DFT results

| Crystal | Case | Theory | Remark | Result |
|---|---|---|---|---|
| GaN | substitutional Ge on the N site (Ge_N), charge +2, spin 3/2, about C3v symmetry, nucleus: N with 4 Ga at 1.90 to 1.96 Å, 3.32 Å from the atom with the most spin, mean of 3 alike | PBEsol on HSE06 geometries | - | isotropic part of the nitrogen-14 hyperfine tensor 2.69 MHz; ¹⁴N dipolar HFCC A_dip (A∥ = A_iso + 2A_dip) 1.38 MHz; ¹⁴N nuclear quadrupole coupling constant 0.44 MHz; atomic spin population (Voronoi partitioning) 0.079 electrons |
| gaseous Rh(CO)(PMe3)⁺ | singlet, cation of: carbonyl(trimethylphosphine)rhodium | ωB97X-D3(BJ) | - | Rh–C distance (center to ligand) 1.816 angstrom; Rh–P separation 2.184 angstrom; angle between the Rh–C and Rh–P bonds 87 deg |
| bare TiN(100) + 1.4 F/nm² | recoil ejection of F from the surface, outward normal impulse on an outermost fluorine atom bound to 1 surface titanium atom, recoil energy 6.416 eV, one trajectory in a 0.71 nm² simulation cell at 0 K | r2SCAN molecular dynamics | the fragment may still share charge with the slab where its flight was stopped | F_restoring on F at t = 6.9 fs 2.87 eV/Å; F_restoring on F at t = 14.78 fs 2.13 eV/Å; F_restoring on F at t = 22.28 fs 1.47 eV/Å; F_restoring on F at t = 32.41 fs 0.87 eV/Å; F_restoring on F at t = 43.48 fs 0.24 eV/Å |
| the reaction Al(C2H5)F2* → AlF2* + C2H5* on Al-terminated RuAl(100) | - | harmonic transition-state theory on optB88-vdW//rev-vdW-DF2 | the same calculation in rev-vdW-DF2 missed its lab check on barriers | log10 of the forward rate constant in s⁻¹ at 200 °C -0.8; log10 of the forward rate constant in s⁻¹ at 300 °C 1.7; log10 of the forward rate constant in s⁻¹ at 400 °C 3.4; log₁₀(k_−1/s⁻¹), reverse step, per site with θ = 1 for each reacting adsorbate, T = 300 °C 7.0; log10 of the reactive uptake coefficient per gas-surface collision at T = 300 °C 0.0 |
| amorphous 5:1:3 indium-gallium-zinc oxide | O atom (bonded to 3 In; 3.38 Å from the defect) at an O vacancy holding one H (charge -1; as H on metal; the missing O was bonded to 1 Ga and 2 Zn; nearest metals In at 1.6 Å, In at 1.8 Å, Zn at 1.9 Å, Zn at 3.5 Å and In at 3.6 Å) | r²SCAN | not checked against measurements; a learned potential made the glass; it may ionize in a larger cell; metals trap two of the electrons, and in HSE06 such forms are almost never as stable as charge +1; without the cell's charged background, about 0.2 eV higher per unit of positive charge; with the core hole its sign may differ | initial-state O 1s core-level shift (CLS) from the mean O binding energy in the defect-free film -0.49 eV; initial-state contribution to the O 1s binding energy shift, referenced to the same atom with no defect present -0.07 eV |
| reaction IrCl(CO)3(g) + 1/2 chd(g) → Ir(s) + 1/2 C6H6(g) + 3 CO(g) + HCl(g) | chd: 1,3-cyclohexadiene | r2SCAN+rVV10//rev-vdW-DF2 | this method missed its lab check, putting depositions too far uphill | electronic contribution to the reaction energy 1.96 eV; free energy of reaction, ΔGr, at 200 °C and a partial pressure of 1 bar for each gas -0.19 eV; free energy of reaction, ΔGr, at 300 °C and a partial pressure of 1 bar for each gas -0.58 eV; free energy of reaction, ΔGr, at 400 °C and a partial pressure of 1 bar for each gas -0.98 eV |
| the gas-phase dissociative ionization e⁻ + CHF2O → CHF2 + O⁺ + 2 e⁻ | parent molecule: difluoromethoxy radical | B2GP-PLYP-D3(BJ)//ωB97X-D3(BJ) | not checked against measurements | thermodynamic threshold (T = 0 K) 17.76 eV |
| In2O3 (amorphous) | O atom (neighbours In at 2.08 Å (which has 5 O), In at 2.14 Å (6 O), In at 2.18 Å (6 O), In at 2.41 Å (6 O)), defect-free, melt-quenched sample 1 | r2SCAN ΔSCF | not checked against measurements; a learned potential made the glass | O 1s chemical shift in binding energy, referenced to the average of all O sites in the defect-free film 0.77 eV |
| amorphous Si3N4 with surface densities of 4.3 NH2 and 4.3 NH per nm² | reaction [C5H9O2]* + Ru(EtCp)2 → EtCp* + [C5H9O2]Ru(EtCp) (Ru(EtCp)2 = bis(ethylcyclopentadienyl)ruthenium) at a full inhibitor layer of pivalic acid (bound by tBuCOOH + NH2* → C5H9O2* + NH3; 3.4 per nm²), lateral cell area: 1.16 nm² | rev-vdW-DF2//r2SCAN+rVV10 | not checked against measurements; from a constrained structure, not a true saddle; its edge-sharing tetrahedra may be unusually reactive; one patch of a glass that a learned potential made; other bonds change too; the slab has a lower form | TS energy relative to separated reactants 8.62 eV; energy barrier with respect to the adsorbed state 9.19 eV |
| formation of the CBrI⁺/F⁻ ion pair in electron collisions with free CFBrI molecules | - | CCSD(T)//ωB97X-D3(BJ) | not checked against measurements | thermodynamic threshold (T = 0 K) 9.29 eV |
| Si | Fe in an interstitial position (Fe_i), charge 0, spin 1, about Td symmetry, nucleus: Fe with 10 Si at 2.39 to 2.74 Å, part of the defect and with the most spin | HSE | transition-metal guests' couplings missed their lab check; the orbital term is left out, and may be large | ⁵⁷Fe principal HFCC (least of the three by magnitude) -21.3 MHz; ⁵⁷Fe principal HFCC (middle of the three by magnitude) -21.3 MHz; largest-magnitude principal component of A(⁵⁷Fe) -21.3 MHz; core-polarization contribution to the ⁵⁷Fe isotropic hyperfine coupling constant -37.9 MHz |
| amorphous In-Ga-Zn oxide (In:Ga:Zn = 1:3:6) | hydroxyl's O at interstitial H (charge +1) | r²SCAN | such values missed their lab check; a learned potential made the glass; some sites aren't minima in HSE06; some sites include a lasting rearrangement of the glass | size of the quadrupole coupling C_Q of ¹⁷O (mean over the 3 sites where it's bonded to 3 Zn) 3.84 MHz |